wurtzite AlN (P63mc), Be on Al's site, charge 0, spin 1/2, about C3v symmetry, nucleus: Al with 4 N at 1.88 to 1.91 Å, 3.75 Å from the atom with the most spin, mean of 6 alike | DD-PBE0 on HSE06 geometries | ²⁷Al C_Q 2.66 MHz | ∫(ρ↑ − ρ↓) dV over the atom's Voronoi cell 0.000 electrons